transition-state theory on optB88-vdW//r²SCAN+rVV10 gives TiCl4 adsorbed on methylated a-SiO2 slab modeling SiOCH, bearing 2.8 Si-CH3 groups and 1.4 OH groups per nm² (supercell area 1.45 nm², p_gas = 10 Pa) (remark: not checked against measurements; one patch of a glass that a learned potential made; the slab may have a lower form) a log10 of the equilibrium site occupancy (fraction of sites) by the intact molecule at 250 °C, neglecting reactions of -7.4.